First-principles data

[r2SCAN] WFe5 (space group P4/mmm, no. 123): imaginary part of the interband dielectric function at 0.5 eV = 83, imaginary part of the interband dielectric function at 0.75 eV = 52, imaginary part of the interband dielectric function at 1 eV = 41, imaginary part of the interband dielectric function at 1.25 eV = 35, imaginary part of the interband dielectric function at 1.5 eV = 31, imaginary part of the interband dielectric function at 2 eV = 23
[r2SCAN] CoIr2Ga4 (space group R-3m): reflectance at a wavelength of 450 nm = 49 %, reflectance at a wavelength of 550 nm = 52 %, reflectance at a wavelength of 633 nm = 56 %, reflectance at a wavelength of 650 nm = 58 %
[r2SCAN] Hf3Cu2Ge3 (space group Cmcm, no. 63): Hf 5d contribution to N(E_F) in states per eV per Hf atom = 0.78, Cu 3d contribution to N(E_F) in states per eV per Cu atom = 0.14, Ge 4s contribution to N(E_F) in states per eV per Ge atom = 0.019, Ge 4p contribution to N(E_F) in states per eV per Ge atom = 0.18
[r2SCAN] Hf3Zr3GeSb2 (space group P-62m, no. 189): position of the reflectivity dip = 420 nm, reflectance R(λ_dip) = 33 %
[r2SCAN] CaCu8In3 (space group R3m, no. 160): imaginary part of the interband dielectric function at 3 eV = 11, imaginary part of the interband dielectric function at 5 eV = 5.6
[r2SCAN] TaRh3Zn2 (space group P4/mmm, no. 123): Fermi-level density of states = 0.29 per eV per atom
[r2SCAN] Sc2PtP (space group Amm2): Sc 3d contribution to N(E_F) in states per eV per Sc atom = 0.49, Pt 5d contribution to N(E_F) in states per eV per Pt atom = 0.11, P 3p contribution to N(E_F) in states per eV per P atom = 0.057
[r2SCAN] TiCr4Al (space group F-43m): Re ε_r at 633 nm wavelength = -3.4, imaginary permittivity ε″ at 633 nm = 35
[r²SCAN+rVV10] Ca8Bi5P (space group I-4): per-atom electron population of the occupied Bi(6s) states = 1.8, occupied Bi 6s band center relative to the Fermi level = -10.05 eV, per-atom electron population of the occupied Bi(6p) states = 4.7, occupied Bi 6p band center relative to the Fermi level = -1.42 eV, per-atom electron population of the occupied P(3p) states = 4.9, occupied P 3p band center relative to the Fermi level = -1.55 eV
[r2SCAN] CeCuSe2 (space group P2_1/c, no. 14): 46 component of the elastic stiffness tensor in Voigt notation = -3.0 GPa
[r2SCAN] TaAlGe (space group F222, no. 22): CIE L* = 75, a* value = 1, CIELAB b* = 6, C* (CIELAB color) = 6
[r2SCAN] Sc6IrSn2 (space group P-62m, no. 189): mean imaginary part of the interband dielectric function from 800 to 2500 nm = 30
[r²SCAN shifted to the HSE06 gap] monoclinic KH2PO4 (space group P2_1, no. 4): threshold energy for direct absorption of 1 per micrometer = 8.17 eV, calculated E_onset − E_g = 0.89 eV, threshold energy for direct absorption of 10 per micrometer = 9.10 eV, α_direct at λ = 589 nm = 0.00 per μm, ideal PCE at 0.5 μm absorber thickness (direct transitions only) = 0.0 %
[r2SCAN] Ti4Ru5Sn (space group P4/mmm): CIE L* = 81, a* value = 2, CIELAB b* = -3, C* (CIELAB color) = 3
[r²SCAN+rVV10] Cs4OAt2 (space group I4/mmm): electron effective mass in the ab plane = 0.31 m_0, electron mass parallel to the c-axis = 0.37 m_0
[r²SCAN+rVV10] Ag4GaTe5 (space group I4/m, no. 87): imaginary part of the interband dielectric function at 0.5 eV = 92, imaginary part of the interband dielectric function at 0.75 eV = 45, imaginary part of the interband dielectric function at 1 eV = 22, imaginary part of the interband dielectric function at 1.25 eV = 12, imaginary part of the interband dielectric function at 1.5 eV = 7.7, imaginary part of the interband dielectric function at 2 eV = 7.0
[r²SCAN+rVV10] W2MoTe2S4 (space group P3m1): per-atom electron population of the occupied W(5d) states = 4.9, occupied W 5d band center relative to the valence band maximum = -4.58 eV, per-atom electron population of the occupied Mo(4d) states = 5.5, occupied Mo 4d band center relative to the valence band maximum = -2.62 eV, per-atom electron population of the occupied Te(5s) states = 1.8, occupied Te 5s band center relative to the valence band maximum = -11.68 eV
[r²SCAN+U] GdMn3V4O12 (space group R-3, no. 148): per-atom electron population of the occupied Gd(5d) states = 1.2, occupied Gd 5d band center relative to the valence band maximum = -4.89 eV, per-atom electron population of the occupied Gd(4f) states = 7.1, occupied Gd 4f band center relative to the valence band maximum = -5.19 eV, per-atom electron population of the occupied Mn(3d) states = 5.0, occupied Mn 3d band center relative to the valence band maximum = -4.78 eV
[r2SCAN] TiInBi (space group Ima2, no. 46): Ti 3d contribution to N(E_F) in states per eV per Ti atom = 1.06, In 5s contribution to N(E_F) in states per eV per In atom = 0.050, In 5p contribution to N(E_F) in states per eV per In atom = 0.28, Bi 6s contribution to N(E_F) in states per eV per Bi atom = 0.028, Bi 6p contribution to N(E_F) in states per eV per Bi atom = 0.48
[r²SCAN+U] CrV2O6 (space group C2/m, no. 12): electric field gradient V_zz at Cr = -4.58 ×10²¹ V/m², chromium electric field gradient (EFG) asymmetry parameter = 0.77, Cr quadrupolar coupling magnitude = 16.6 MHz, highest pure quadrupole resonance frequency of chromium = 9.09 MHz, electric field gradient V_zz at V = 7.22 ×10²¹ V/m², vanadium electric field gradient (EFG) asymmetry parameter = 0.91
[r²SCAN+U] CsFe(CO3)2 (space group R-3, no. 148): energy above hull (E_hull) = 0.0 meV atom⁻¹, volumetric mass density = 3.64 g cm⁻³
[r2SCAN] Ti2VIr (space group P4/mmm, no. 123): ΔH_f = -0.63 eV/atom
[r2SCAN] BaPdZrS3 (space group P2_1/m, no. 11): B/G ratio = 2.47, longitudinal sound velocity v_L = 4.28 km s⁻¹, transverse wave speed c_T = 2.20 km s⁻¹, average speed of sound = 2.46 km s⁻¹, Θ_D = 260 K, lower limit of lattice thermal conductivity = 0.61 W m⁻¹ K⁻¹
[r²SCAN+U] Li4CoGeO6 (space group C2): average on-site plus induced spin moment μ_s per Co = 1 μ_B